Q: What does r²SCAN+rVV10 give for an N atom (in C6H18N3Zr; bonded to 2 C and Zr, and to Si of the surface) of reacted Zr(NMe2)4 (split into C6H18FN3Zr (with F from the slab, on O and Si) and C2H6N (on Si)) on SiO₂(101) (α-cristobalite, 4.9 F nm⁻²) (surface coverage 0.61 nm⁻²) (remark: other products may be lower)?
A: The d(N–C) is 1.47 Å, the d(N–Zr) is 2.23 Å, the bond length between adsorbate N and surface Si is 1.92 Å and the height z (z = 0 at the top heavy atom of the adsorbate-free surface) is 0.5 Å.